DFT results

Compound; Symmetry; Theory; Remark; Complexity factor of the electrons in HSE06; Electron mass in HSE06, in the lightest direction [mₑ]; Electron mass in HSE06, in the heaviest direction [mₑ]; Least vertical distance from the electrons' band to the next, near its edge, in HSE06 [eV]; Assured complexity factor of the electrons in HSE06; Assured density-of-states mass of the electrons in HSE06 [mₑ]
Mg3Be8Al6Si2N16; P-3m1; DFT-HSE06; -; 1.1; 0.50; 1.40; 0.14; 1.1; 0.69
HoOCl; No. 129; DFT-HSE06; without spin-orbit coupling; 1; 0.43; 0.65; 0.15; 1; 0.49
Sr2Al(PO4)(OH)4; No. 82; DFT-HSE06; -; 1; 0.46; 0.49; 1.47; 1; 0.46
GeO(SeO4); No. 15; DFT-HSE06; -; 1; 0.38; 0.49; 1.45; 1; 0.42
SrSO4; No. 63; DFT-HSE06; -; 1; 0.49; 0.54; 2.07; 1; 0.51
α-GaPO4; -; DFT-HSE06; -; 1; 0.50; 0.52; 1.18; 1; 0.51
SiO(SO4); No. 15; DFT-HSE06; -; 1; 0.56; 0.61; 1.41; 1; 0.57
ZnScGaO4; No. 10; DFT-HSE06; -; 1; 0.34; 0.43; 1.62; 1; 0.37